First-principles data

| compound | space group | system | theory | remark | result |
|---|---|---|---|---|---|
| alpha-Al2O3 | R-3c, no. 167 | La(Al)-Ca(Al) complex, charge -1, atom: O with 2 Al at 1.78 to 1.89 Å, 1 La at 2.12 Å and 1 Ca at 2.24 Å, 2.1 Å from the defect | PBEsol ΔSCF on r2SCAN geometries | such values missed their lab check | O 1s binding energy shift with respect to the pristine bulk -1.55 eV |
| α-quartz GeO2 | P3121 | interstitial H next to interstitial H, charge 0, atom: O with 2 Ge at 1.74 to 1.75 Å, 2.2 Å from the defect | r2SCAN ΔSCF | such values missed their lab check | O 1s binding energy shift with respect to the pristine bulk -0.13 eV; initial-state component of the oxygen 1s XPS chemical shift, referenced to the defect-free host -0.16 eV; screening contribution to the O 1s binding-energy shift with respect to the pristine crystal 0.03 eV |
| amorphous oxide with a metal composition of In:Ga:Zn = 2:1:2 | - | O atom (neighbours Ga at 1.88 Å (which has 4 O), In at 2.06 Å (5 O), In at 2.30 Å (6 O); 2.24 Å from the defect) at an O vacancy (charge +2; the missing O was bonded to 2 In and 1 Ga; nearest metals Ga at 2.0 Å, In at 2.2 Å, In at 2.5 Å, Ga at 3.3 Å and Zn at 3.6 Å) | LAK ΔSCF on r2SCAN geometries | not checked against measurements; a learned potential made the glass; includes a lasting rearrangement of the glass; without the cell's charged background, about 0.2 eV higher per unit of positive charge | oxygen 1s core-level binding energy minus its mean value in the film without defects 0.28 eV |
| HfO2 on Si(110) with an interfacial SiO2 layer | - | O atom (bonded to 2 Si at 1.62 to 1.65 Å with an angle of 140°; 4.4 Å from the defect's centre; 0.6 Å into the amorphous SiO2 from the Si/SiO2 interface at the channel's lower face) at interstitial H (charge -1; 0.6 Å into the amorphous SiO2 from the SiO2/HfO2 interface nearest the channel's lower face) in a stack | PBEsol ΔSCF on HSE06 geometries | atoms' shifts narrowly missed their lab check; one small model of the interface | O 1s XPS peak shift on the binding-energy scale, measured from the mean position inside the defect-free amorphous SiO2 covering the top of the channel -0.89 eV; initial-state contribution to the O 1s core-level shift, referenced to the mean line in the defect-free amorphous SiO2 on the channel's upper face -0.23 eV; final-state ΔEB of O 1s relative to the mean line in amorphous SiO2 on the channel's upper surface without the defect -0.66 eV |